Simulation summary

| Crystal | Symmetry | Case | Method | Remark | Result |
|---|---|---|---|---|---|
| ReCu2O5 | P-1, No. 2 | - | DFT-r2SCAN | - | average surface energy of the equilibrium crystal shape 0.28 J m⁻²; percentage area of the main crystallographic form in the equilibrium habit 26 %; elongation ratio of the Wulff shape 1.35; equilibrium morphology sphericity 0.89; formation energy of a 5 nm nanoparticle -1.170 eV per atom |
| Zn3CuPt9Ni2Sc | Pmmm, No. 47 | (101) surface plane | DFT-r2SCAN | on the ScNiPt5Zn side of (101), O next to Sc, H to Pt and Sc | activation barrier Ea for H2O(ads) dissociation calculated with the r2SCAN functional 0.43 eV; ETS for H2O dissociation in r2SCAN -0.62 eV |
| CdCuLiGeS4 | Pc, No. 7 | - | DFT-r2SCAN | - | E_form -0.76 eV per atom |
| ZrCu2CaO4 | Pbcm, No. 57 | (100) surface plane | DFT-r2SCAN | - | surface formation energy 0.76 J m⁻² |
| ScCo2Zn | Fm-3m | - | DFT-r2SCAN | - | volume 13.4 Å³ per atom |
| Ti6GeSi | P-4, No. 81 | (120) surface plane | DFT-r2SCAN | - | work function 3.65 eV |
| CoEuP | P63/mmc, No. 194 | - | DFT-r2SCAN | - | total magnetic moment per atom 1.86 Bohr magnetons per atom |
| PtCu6O8 | Pmmm, No. 47 | (010) surface plane | DFT-r2SCAN | - | surface formation energy 0.72 J m⁻² |
| TaSbO4F2 | P-3m1 | - | DFT-r2SCAN | - | shear modulus 43 GPa; modulus of elasticity in tension 103 GPa |
| V3LaO9 | P63/m, No. 176 | - | DFT-r2SCAN | - | bulk modulus B 22 GPa |
| Ba2Sc2(B2O5)(BO3)2 | P21/c | - | DFT-r2SCAN | - | bulk modulus B 103 GPa |
| MgNiIr5CdB2 | Cmmm | - | r2SCAN+U | - | bulk modulus B 237 GPa |
| WV5O12 | Cmmm, No. 65 | (100) surface plane | DFT-r2SCAN | - | ΔE_ads of undissociated H2O at the r²SCAN level -0.96 eV |
| OsK2O4 | I4/mmm, No. 139 | (001) surface plane | DFT-r2SCAN | - | surface formation energy 0.21 J m⁻² |
| Hf3GeNbO18As3 | Cm, No. 8 | - | DFT-HSE06 | - | computed E_gap 4.68 eV |
| Pt8Rh4Li6Ge3Si3 | P-3m1, No. 164 | - | r2SCAN+rVV10 | - | volume 15.0 Å³ per atom |